Zn3Mn (space group Pm-3m)
functional: DFT (PBEsol)
remark: not the ground state
lowest optical phonon at the zone centre (negative if imaginary): 156.2 cm⁻¹

Li2LaAl (space group Fm-3m)
functional: DFT (PBE)
lowest optical phonon at the zone centre (negative if imaginary): 155.0 cm⁻¹

fluorite-type Al2Cu (space group Fm-3m), ε_biax = -1.5% in the (001) plane
functional: DFT (PBE)
lowest optical phonon at the zone centre (negative if imaginary): 258.5 cm⁻¹

wurtzite cuprous chloride, uniaxially strained by +1% along [1-100]
functional: GFN1-xTB (tight binding)
lowest optical phonon at the zone centre (negative if imaginary): 50.61 cm⁻¹

GaAlP2 (space group P3m1)
functional: r2SCAN meta-GGA
lowest optical phonon at the zone centre (negative if imaginary): 99.89 cm⁻¹

dimagnesium silicate (Mg2SiO4) (space group P-3m1), +3% (10-10) biaxial strain, out-of-plane dimension fixed
functional: PET-OMat-S+D3(BJ) (machine-learned potential)
lowest optical phonon at the zone centre (negative if imaginary): 138.7 cm⁻¹

WMoGe2Si2 (space group Cm)
functional: SevenNet-l3i5 (machine-learned potential)
lowest optical phonon at the zone centre (negative if imaginary): 70.60 cm⁻¹

ScGaAlN3 (space group I4mm)
functional: DFT (PBEsol)
lowest optical phonon at the zone centre (negative if imaginary): 137.0 cm⁻¹

ScYAl2O6 (space group P-3m1)
functional: DFT (PBEsol)
lowest optical phonon at the zone centre (negative if imaginary): 121.2 cm⁻¹

cubic boron monoarsenide (space group F-43m), [001], [110] shear strain component = +3.38%
functional: GFN1-xTB (tight binding)
lowest optical phonon at the zone centre (negative if imaginary): 686.6 cm⁻¹

KSnF3 (space group Pm-3m)
functional: DFT (PBE)
lowest optical phonon at the zone centre (negative if imaginary): -167.9 cm⁻¹

PtPd3Si4 (space group Amm2)
functional: MACE-MPA-0 (machine-learned potential)
lowest optical phonon at the zone centre (negative if imaginary): 82.01 cm⁻¹

MgSc2PbO6 (space group Imm2)
functional: SevenNet-l3i5+D3(BJ) (machine-learned potential)
lowest optical phonon at the zone centre (negative if imaginary): 42.24 cm⁻¹

hcp copper, P = 9 GPa
functional: DFT (PBEsol)
lowest optical phonon at the zone centre (negative if imaginary): 121.8 cm⁻¹

SnC7 (space group P-43m)
functional: DFT (PBEsol)
lowest optical phonon at the zone centre (negative if imaginary): 303.8 cm⁻¹

Ba2HfVO6 (space group P4/mmm)
functional: SevenNet-l3i5 (machine-learned potential)
lowest optical phonon at the zone centre (negative if imaginary): -174.8 cm⁻¹

CdI2-type tin(IV) selenide, +3% axial strain along [1-100] at fixed cross-section
functional: revPBE+D3(BJ)
lowest optical phonon at the zone centre (negative if imaginary): 131.1 cm⁻¹

HgZnSeTe (space group Pmm2)
functional: DFT-LDA
lowest optical phonon at the zone centre (negative if imaginary): 27.11 cm⁻¹

AlBNP (space group P-6m2), [1-100], [11-20] shear strain component = +4.5%
functional: PET-MAD-S 1.6+D3(BJ) (machine-learned potential)
lowest optical phonon at the zone centre (negative if imaginary): 46.52 cm⁻¹

Zr3Sn (space group Fm-3m)
functional: DFT (PBEsol)
lowest optical phonon at the zone centre (negative if imaginary): 127.4 cm⁻¹

MgHg3SeTe3 (space group P4/mmm)
functional: MACE-MPA-0 (machine-learned potential)
lowest optical phonon at the zone centre (negative if imaginary): -101.4 cm⁻¹

NaYAsBr (space group R3m), ε_biax = +2% in the (0001) plane
functional: r2SCAN meta-GGA
lowest optical phonon at the zone centre (negative if imaginary): 61.70 cm⁻¹
mean electronic relative permittivity: 5.571

silver sulfobromide (Ag3SBr) (space group R3)
functional: DFT-LDA
lowest optical phonon at the zone centre (negative if imaginary): 62.31 cm⁻¹

PbSnF2Br2 (space group P4mm)
functional: PET-MAD-S 1.6 (machine-learned potential)
lowest optical phonon at the zone centre (negative if imaginary): -84.99 cm⁻¹

ZrMoS5 (space group Pm)
functional: PET-OMAD-S (machine-learned potential)
lowest optical phonon at the zone centre (negative if imaginary): -94.38 cm⁻¹

zirconium(IV) sulfide (ZrS2), freestanding sheet, biaxial strain ε∥ = +3%
functional: GFN1-xTB (tight binding)
lowest optical phonon at the zone centre (negative if imaginary): 76.81 cm⁻¹

Ga4Te2SeS (space group P3m1), ε_biax = +1.2% in the (0001) plane
functional: PBE+D3(BJ)
lowest optical phonon at the zone centre (negative if imaginary): 20.94 cm⁻¹

ScInN2 (space group R-3m), ε_biax = -1.2% in the (0001) plane
functional: PET-OMat-S (machine-learned potential)
lowest optical phonon at the zone centre (negative if imaginary): 134.6 cm⁻¹

InGaAsSb (space group Pmm2)
functional: DFT (PBE)
lowest optical phonon at the zone centre (negative if imaginary): 49.01 cm⁻¹

CuZn2CdO4 (space group Pm)
functional: SevenNet-0 (machine-learned potential)
lowest optical phonon at the zone centre (negative if imaginary): 57.06 cm⁻¹

PdPtTe2 (space group P-3m1)
functional: DFT (PBE)
lowest optical phonon at the zone centre (negative if imaginary): 60.61 cm⁻¹

NaMgAs (space group P4/nmm), uniaxially strained by -0.75% along [001]
functional: DFT (PBE)
lowest optical phonon at the zone centre (negative if imaginary): 81.08 cm⁻¹